Formula	Symmetry	Method	Result
Pu3Co	Cmcm	r²SCAN	real part of the relative permittivity at 633 nm -5.0; imaginary permittivity ε″ at 633 nm 27
CuRu4Ti5	P4/mmm, #123	r²SCAN	shortest Ti–Ru distance 2.64 Å; shortest Ti–Cu distance 2.66 Å
K2Np3O12Rh	P1, #1	r²SCAN+U	calculated VBM–CBM gap 0.24 eV
CdCs2O12U3	R-3m, #166	r²SCAN	volume per atom 19.1 Å³ per atom
Al5Ba2Ca3Si5	P-6m2, #187	r²SCAN	volume per atom 24.3 Å³ per atom
Eu2Rh3Ga9	Cmcm	r²SCAN	occupation n_4s per Ga atom 1.0; E_F-referenced center of mass of the occupied Ga 4s partial DOS -6.49 eV; occupation n_4p per Ga atom 1.9; E_F-referenced center of mass of the occupied Ga 4p partial DOS -3.48 eV
La4SbSn2	I-42d, #122	r²SCAN	DOS(E_F) 0.85 per eV per atom
Pt3Si4Zr2	Cmce, #64	r²SCAN	DOS(E_F) 0.33 per eV per atom